r2SCAN+rVV10 predicts that a full inhibitor layer of butyltrihydroxysilane (bound by Si(nBu)(OH)3 + OH* → SiC4H11O3* + H2O) on amorphous HfO2 surface with an OH density of 6.7 nm⁻² (A = 1.19 nm², θ = 4.2 molecules nm⁻²) (remark: one patch of a glass that a learned potential made; sensitive to the site; some protons have moved) has a mean length of the O-Hf bonds to the surface of 2.17 Å, a mean length of the Si-Hf bonds to the surface of 2.92 Å, a mean Bader charge of a molecule's largest adsorbed fragment of -0.85 e and a change in the cell's dipole moment from the uninhibited surface (positive if its positive end points outward) of -0.18 e Å.